DFT results

Crystal & Symmetry & Case & Functional & Volume per atom [Å3/atom] \\
\hline
CeRu2As2 & I4/mmm & - & OFR2 & 17.8 \\
Sn3Si3C8 & R3m & at 6 GPa & DFT-r2SCAN & 11.8 \\
Ta6FeSb2 & P-62m & - & DFT-HSE06 & 17.8 \\
LaGeTaO6 & P42nm & - & OFR2 & 12.6 \\
MgLa4Ag2Zn & R-3m & +1% uniaxial strain along [0001] & r²SCAN+D3(BJ)-ATM & 28.0 \\
Pb2ZrSnO6 & Pmm2 & -1% biaxial strain in the (001) plane & SevenNet-l3i5+D3(BJ) (machine-learned potential) & 14.3 \\
CuIF6 & P3m1 & - & DFT-r2SCAN & 18.0 \\
V2Sn3Se10 & P-3m1 & at 4 GPa & r²SCAN+D3(BJ) & 21.8 \\